{"formula": "palladium silicide (Pd2Si)", "sg": "P31m", "case": "substitutional Sb impurity at the Si site (site 2 of 2), 1 in 9", "xc": "r2SCAN meta-GGA", "lattice constant a [Å]": 6.574, "lattice constant c [Å]": 3.484, "mean distance from the doped site to its 9 nearest neighbours [Å]": 2.726, "change in volume per atom [%]": 2.659}
{"formula": "Sn2As2Te5", "sg": "P-3m1", "case": "P substituting for As, 7.14% P", "xc": "r²SCAN+rVV10", "remark": "doubtful: the k-mesh, or the interpolation on it, may be too coarse", "lattice constant a [Å]": 4.240, "lattice constant c [Å]": 16.81, "change in volume per atom [%]": -1.880}
{"formula": "Pd4AgZn5", "sg": "P4/mmm", "xc": "DFT (PBEsol)", "lattice constant a [Å]": 2.870, "lattice constant c [Å]": 17.05}
{"formula": "Ca2TiVO6", "sg": "C2/m", "xc": "r2SCAN meta-GGA", "lattice constant a [Å]": 9.236, "lattice constant b [Å]": 5.403, "lattice constant c [Å]": 5.411}
{"formula": "Zn2SiSe4", "sg": "I-42d", "xc": "HSE06 hybrid DFT", "lattice constant a [Å]": 8.824, "lattice constant c [Å]": 8.468, "density [g/cm³]": 4.783, "mean distance to the nearest neighbour [Å]": 2.332, "mean distance from Si to its 4 nearest neighbours [Å]": 2.283}
{"formula": "TaRh", "sg": "P21/m", "case": "substitutional W impurity at the Ta site, 1 in 16", "xc": "r2SCAN meta-GGA", "lattice constant a [Å]": 2.825, "lattice constant b [Å]": 4.579, "lattice constant c [Å]": 4.892, "mean distance from the doped site to its 12 nearest neighbours [Å]": 2.816, "change in volume per atom [%]": -0.449}
{"formula": "VW4Ge2Si8", "sg": "Fmm2", "xc": "r2SCAN meta-GGA", "lattice constant a [Å]": 4.557, "lattice constant b [Å]": 22.74, "lattice constant c [Å]": 7.874}
{"formula": "δ-Pd2Al3", "sg": "P-3m1", "case": "V substituting for Al (6-fold site), 1 in 18", "xc": "r2SCAN meta-GGA", "lattice constant a [Å]": 4.227, "lattice constant c [Å]": 5.169, "mean distance from the doped site to its 6 nearest neighbours [Å]": 2.604, "change in volume per atom [%]": 0.688}
{"formula": "K2Sn2S5", "sg": "C2/c", "case": "substitutional Se impurity at the S site (site 1 of 3), 1 in 20", "xc": "r2SCAN meta-GGA", "lattice constant a [Å]": 11.14, "lattice constant b [Å]": 7.836, "lattice constant c [Å]": 11.71, "mean distance from the doped site to its 2 nearest neighbours [Å]": 2.610, "change in volume per atom [%]": 0.575}
{"formula": "Ga2Al3N5", "sg": "I4/mmm", "case": "In substituting for Al (site 1 of 2), 1 in 15", "xc": "r2SCAN meta-GGA", "lattice constant a [Å]": 2.931, "lattice constant c [Å]": 20.73, "mean distance from the doped site to its 6 nearest neighbours [Å]": 2.183, "change in volume per atom [%]": 2.159}
{"formula": "MgGeNb2O8", "sg": "Cm", "case": "Ti substituting for Nb (site 2 of 2), 1 in 8", "xc": "r2SCAN meta-GGA", "lattice constant a [Å]": 12.45, "lattice constant b [Å]": 3.806, "lattice constant c [Å]": 6.590, "mean distance from the doped site to its 6 nearest neighbours [Å]": 2.011, "change in volume per atom [%]": -0.388}
{"formula": "1T-vanadium diselenide", "case": "substitutional S impurity at the Se site, 1 in 18", "xc": "r²SCAN+D3(BJ)", "lattice constant a [Å]": 3.405, "mean distance from the doped site to its 3 nearest neighbours [Å]": 2.329}